Within r2SCAN+rVV10, the band of the O-H stretch of weakly hydrogen-bonded OH bonded to Si (the higher in wavenumber of 2 such; 2 modes per cell) at the reacting site before the step O-HfCl3* + glycol → O-HfCl2(OCH2CH2OH)* + HCl (earlier: HfCl4 binds at O-H and loses Cl as HCl) on α-cristobalite SiO₂(101) surface with 4.9 single silanol groups per nm² (supercell cross-section 1.6 nm²) is found to have a mean length of the bonds involved in the stretch of 0.963 Å, a Cartesian IFC between the bonded atoms in the bond direction of 49.1 eV/Å² and a H···Cl/O hydrogen-bond distance of 2.54 Å.